DFT results

Task: estimate the PW91 result for tetragonal Na4Cl3Br in I4/mmm, No. 139 (remark: doubtful: it includes the strain energy of another functional's geometry).
Answer: formation energy -1.8 eV/atom

Task: estimate the DFT (PBE) result for tetragonal TiZrPb2O6 in P4/mmm, No. 123.
Answer: formation energy -2.3 eV/atom

Task: estimate the LAK result for rhombohedral Sn2AgAs2 in R-3m, No. 166 (remark: doubtful: it includes the strain energy of another functional's geometry).
Answer: formation energy 0.1 eV/atom

Q: What does r2SCAN meta-GGA give for tetragonal Ga4Fe2WMoGe4 in I-42m, No. 121 (remark: doubtful: it includes the strain energy of another functional's geometry)?
A: The formation energy is 0.1 eV/atom.

Q: What does r2SCAN meta-GGA give for tetragonal PdCo2Fe in P4mm, No. 99 (remark: doubtful: it includes the strain energy of another functional's geometry)?
A: The formation energy is 0.0 eV/atom.

Task: estimate the DFT-LDA result for Janus SnSSe in P3m1.
Answer: formation energy -0.4 eV/atom

Task: estimate the DFT (PBE) result for hexagonal Co3Ta2P in P63/mmc, No. 194.
Answer: formation energy -0.5 eV/atom

Task: estimate the PET-OMat-S (machine-learned potential) result for monoclinic CoCdSeTe in Cm, No. 8.
Answer: formation energy -0.2 eV/atom

Q: What does r2SCAN meta-GGA give for orthorhombic TiZrSi2 in Pmmn, No. 59 (remark: doubtful: it includes the strain energy of another functional's geometry)?
A: The formation energy is -0.6 eV/atom.

Q: What does PET-MAD-S 1.6 (machine-learned potential) give for HfZrTi2Se8 in P2/m (remark: doubtful: it includes the strain energy of another functional's geometry)?
A: The formation energy is -1.4 eV/atom.

Q: What does optB88-vdW give for tetragonal RuZrSr2O6 in I4/m, No. 87 (remark: doubtful: it includes the strain energy of another functional's geometry)?
A: The formation energy is -2.9 eV/atom.

Q: What does r2SCAN meta-GGA give for monoclinic IrPtGeSi in Pm, No. 6 (remark: doubtful: it includes the strain energy of another functional's geometry)?
A: The formation energy is -0.6 eV/atom.

Task: estimate the PW91 result for rhombohedral Zn2SeTe in R-3m, No. 166 (remark: doubtful: it includes the strain energy of another functional's geometry).
Answer: formation energy -0.3 eV/atom

Task: estimate the rev-vdW-DF2 result for rhombohedral AlScN2 in R-3m, No. 166 (remark: doubtful: it includes the strain energy of another functional's geometry).
Answer: formation energy -1.7 eV/atom

Task: estimate the r2SCAN meta-GGA result for SnSiGe2 in P-4m2.
Answer: formation energy 0.1 eV/atom

Task: estimate the PBE+U result for orthorhombic Pd2Gd2Ge in Fdd2, No. 43.
Answer: formation energy -0.8 eV/atom